| Compound | Symmetry | Functional | Result |
|---|---|---|---|
| Mg₂HfO₄ | Imma, no. 74 | PBEsol | ε(0) 13 |
| Ba4Ag3AuSb4 | C2 | r2SCAN | average nearest-neighbor distance around Ag (CN = 3) 2.776 Å; average nearest-neighbor distance around Au (CN = 3) 2.768 Å |